Calculated properties

| formula | space group | case | functional | remark | defect formation enthalpy ΔH$_f$ [eV] |
|---|---|---|---|---|---|
| monoclinic ScCu$_9$Al$_2$ | C2/m | point defect V$_{\mathrm{Al}}^{0}$, supercell size: 36 atoms, reference: pure elements | LDA | doubtful: it includes the strain energy of another functional's geometry | 2.06 |
| trigonal Bi$_2$InSb$_3$Te$_9$ | P3m1 | point defect F$_{\mathrm{i}}^{0}$, supercell size: 45 atoms, reference: pure elements | rVV10 | - | -2.34 |
| orthorhombic InGa$_5$As$_3$Sb$_3$ | Pmm2 | point defect As$_{\mathrm{Sb}}^{0}$ (site 1 of 3), supercell size: 24 atoms, reference: pure elements | LDA | doubtful: it includes the strain energy of another functional's geometry | -0.31 |
| orthorhombic RhPt$_5$In$_2$ | Pbam | point defect V$_{\mathrm{Pt}}^{0}$ (site 3 of 3), supercell size: 32 atoms, reference: pure elements | PBEsol | - | 1.38 |
| orthorhombic FeSO$_4$ (ferrous sulfate) | Pnma | point defect Li$_{\mathrm{i}}^{0}$, supercell size: 48 atoms, reference: pure elements | HSE06 | doubtful: it includes the strain energy of another functional's geometry | 0.43 |
| Ge2VF8 | C2/m | neutral F vacancy (next to 1 V), 33-atom cell, from the pure elements | r2SCAN+D3(BJ) | - | 3.56 |
| rhombohedral Sc$_2$GeN | R$\bar{3}$m | point defect Ge$_{\mathrm{N}}^{0}$, supercell size: 28 atoms, reference: pure elements | r2SCAN | - | 5.07 |
| hexagonal ScV$_2$B$_6$ | P6/mmm | point defect Sc$_{\mathrm{V}}^{0}$, supercell size: 27 atoms, reference: pure elements | PBEsol | - | -0.26 |